Computed values

| crystal | space group | method | C$_{abs}$/V of a small sphere in water (400–700 nm) [μm²/μm³] | C$_{abs}$/V of a small sphere in water (700–1350 nm) [μm²/μm³] |
|---|---|---|---|---|
| Dy5Ge3B | P63/mcm | r2SCAN meta-GGA | 17 | 6.8 |